Formula	Symmetry	Functional	Bulk modulus K [GPa]	measured
Si13 Sn1	R3	PET-OMAD-S (machine-learned potential)	83	-
C5 Si4 Zr1	I-4	PET-MAD-S 1.6 (machine-learned potential)	199	-
dhcp Al	P63/mmc	DFT (LDA)	83	Al (Fm-3m): bulk modulus = 75 GPa (adiabatic)
Ca3 O4 V1	Pm-3m	DFT-PBEsol	130	-